We ran r2SCAN ΔSCF on HSE06 geometries on an added F atom (bonded to 1 Si at 1.64 Å and 1 In at 2.30 Å with an angle of 130°; 0.5 Å into the amorphous SiO2 from the interface) at an O vacancy with added F (charge +1; 0.5 Å into the amorphous SiO2 from the interface) in a stack of amorphous InGaZnO4 with an amorphous SiO2 overlayer (model #2) (remark: atoms' shifts narrowly missed their lab check; one small model of the interface; includes a wider rearrangement of the stack) and found that its F 1s core-level binding energy referenced to the a-InGaZnO4 VBM (calibrated against one experimental line) is 686.25 eV.
When the cleavage of the Si-N bond in SiF3-NH2 (a Si3N4 model cluster) by aqueous F⁻ (associative attack at 1 molar etchant, with 3 more water molecules included explicitly) is calculated with ωB97M-V/SMD//B3LYP-D4 (remark: this method missed its lab check; the change with temperature is unreliable; ωB97M-V's Si-N barriers are far below those from measured etch rates), the ΔG‡(80 °C, largest rise from reactants or any earlier minimum) is 39.2 kJ mol⁻¹ and the common logarithm of the transition-state theory (TST) rate per bond per second in 1 molar etchant at 80 °C is 7.1.